Simulation summary

crystal; functional; remark; result
P2/c GdTaO4(001) on Cm AlGa3N4(010) [wurtzite (11-20)]; r²SCAN+rVV10; -; "W_sep 2.65 J m⁻²; d_min (film–substrate) 1.78 Å; interface dipole 0.572 eV"
monoclinic AlNbO4(001) covered by trigonal Ge2Sb2Te5(0001); r²SCAN+rVV10; -; "W_sep 0.287 J m⁻²; d_min (film–substrate) 3.43 Å; interface dipole 0.00455 eV"
hexagonal SrAgP(10-14) covered by monoclinic SrBi2O4(100); r²SCAN+rVV10; -; "W_sep 0.487 J m⁻²; d_min (film–substrate) 2.71 Å; interface dipole -1.04 eV"
monoclinic ScAl3N4(010) [wurtzite (11-20)] covered by hexagonal Al5C3N(0001); r²SCAN+rVV10; -; "W_sep 1.51 J m⁻²; d_min (film–substrate) 1.90 Å; interface dipole -0.119 eV"
P63/m Ca5P3O12F(0001) on P63/mmc BaAgSb(0001); r²SCAN+rVV10; -; "W_sep 0.714 J m⁻²; d_min (film–substrate) 2.70 Å; interface dipole 0.286 eV"
hexagonal Nb3Se4(10-10) covered by FeSi-type PdGa(100); r²SCAN+rVV10; -; "W_sep 1.38 J m⁻²; d_min (film–substrate) 2.63 Å; contact potential across the interface 0.855 eV"
trigonal MgO2H2(0001) covered by trigonal Si3N4(10-10); r²SCAN+rVV10; -; "W_sep 1.50 J m⁻²; d_min (film–substrate) 1.62 Å; interface dipole 3.93 eV"
hexagonal BaAgP(10-10) covered by cubic Ge(100); r²SCAN+rVV10; -; "W_sep 1.29 J m⁻²; d_min (film–substrate) 2.37 Å; interface dipole 0.911 eV"
cubic LaZn(110) covered by hexagonal Co(0001); r²SCAN+rVV10; -; "W_sep 2.99 J m⁻²; d_min (film–substrate) 2.45 Å; contact potential across the interface 1.87 eV"
cubic SrSe(100) covered by trigonal Tm2O2S(0001); r²SCAN+rVV10; -; "W_sep 0.578 J m⁻²; d_min (film–substrate) 2.60 Å; interface dipole 0.429 eV"
cubic BaO(100) covered by tetragonal Ga2AsP(001) [zincblende (100)]; r²SCAN+rVV10; -; "W_sep 1.22 J m⁻²; d_min (film–substrate) 1.91 Å; interface dipole 3.06 eV"
F-43m ZnSe(100) on I-42m Ag2ZnSnS4(001); r²SCAN+rVV10; -; "W_sep 1.08 J m⁻²; d_min (film–substrate) 2.44 Å; interface dipole 1.05 eV"
hexagonal YGa2(11-20) covered by hexagonal YCu5(10-10); r²SCAN+rVV10; -; "W_sep 2.87 J m⁻²; d_min (film–substrate) 2.35 Å; contact potential across the interface -0.0933 eV"
zircon-type HfSiO4(110) covered by rhombohedral ZnSnF6(11-20); r²SCAN+rVV10; -; "W_sep 1.29 J m⁻²; d_min (film–substrate) 1.99 Å; interface dipole 0.806 eV"
cubic TiC(100) covered by tetragonal CoGa3(001); r²SCAN+rVV10; -; "W_sep 2.41 J m⁻²; d_min (film–substrate) 2.01 Å; contact potential across the interface 0.0989 eV"
tetragonal Pr2O2Te(101) covered by orthorhombic Pt2Ge3(100); r²SCAN+rVV10; this method failed a lab check: work of separation; W_sep 1.19 J m⁻²
F-43m BAs(110) on Pna21 BeSiN2(010); r²SCAN+rVV10; -; "W_sep 1.59 J m⁻²; d_min (film–substrate) 1.56 Å; interface dipole 0.580 eV"
trigonal CaMg2Sb2(0001) covered by tetragonal NbPd3(112), fit 3; r²SCAN+rVV10; this method failed a lab check: work of separation; W_sep 1.74 J m⁻²
double perovskite Ca3WO6(10-1) covered by cubic AlAs(110); r²SCAN+rVV10; -; "W_sep 1.82 J m⁻²; d_min (film–substrate) 1.76 Å; interface dipole 1.76 eV"
cubic ErNiSb(110) covered by orthorhombic LaYO3(001); r²SCAN+rVV10; -; "W_sep 2.03 J m⁻²; d_min (film–substrate) 2.09 Å; interface dipole -1.10 eV"
hexagonal WSe2(0001) covered by hexagonal V2AlC(0001); r²SCAN+rVV10; this method failed a lab check: work of separation; W_sep 1.51 J m⁻²
P6/mmm LaGa2(10-11) on Pm-3m SrZrO3(110); r²SCAN+rVV10; this method failed a lab check: work of separation; W_sep 1.51 J m⁻²
tetragonal SnO(001) covered by α-CaF2(111), fit 2; r²SCAN+rVV10; -; "W_sep 0.195 J m⁻²; d_min (film–substrate) 3.30 Å; interface dipole -0.0805 eV"
hexagonal CuS(0001) covered by body-centered cubic W(100), fit 2; r²SCAN+rVV10; -; "W_sep 4.44 J m⁻²; d_min (film–substrate) 2.26 Å; contact potential across the interface 0.640 eV"
rhombohedral GeSb2Te4(0001) covered by cubic CdSe(111)A; r²SCAN+rVV10; -; "W_sep 0.363 J m⁻²; d_min (film–substrate) 3.19 Å; interface dipole 0.403 eV"
cubic Laves phase PrMg2(100) covered by orthorhombic TiGe2(010); r²SCAN+rVV10; -; "W_sep 2.32 J m⁻²; d_min (film–substrate) 2.64 Å; contact potential across the interface 1.54 eV"
rhombohedral Al2O3(01-12) covered by tetragonal Cu2ZnGeSe4(101); r²SCAN+rVV10; -; "W_sep 0.614 J m⁻²; d_min (film–substrate) 1.88 Å; interface dipole 0.890 eV"
trigonal La2O3(01-11) covered by tetragonal Nd2O2Te(101); r²SCAN+rVV10; -; "W_sep 1.21 J m⁻²; d_min (film–substrate) 2.39 Å; interface dipole -0.0525 eV"
cubic CaTe(100) covered by monoclinic La2SiO5(010); r²SCAN+rVV10; -; "W_sep 0.625 J m⁻²; d_min (film–substrate) 2.19 Å; interface dipole -0.461 eV"
cubic CdTe(110) covered by monoclinic SrNb2O6(010); r²SCAN+rVV10; -; "W_sep 0.427 J m⁻²; d_min (film–substrate) 2.32 Å; interface dipole -0.564 eV"
P21/m HfSe3(101) on P-3m1 La2O3(01-11); r²SCAN+rVV10; -; "W_sep 0.778 J m⁻²; d_min (film–substrate) 1.94 Å; interface dipole 1.53 eV"
fcc Cu(110) covered by hexagonal AlB2(10-11), fit 4; r²SCAN+rVV10; -; "W_sep 2.64 J m⁻²; d_min (film–substrate) 2.09 Å; contact potential across the interface -0.115 eV"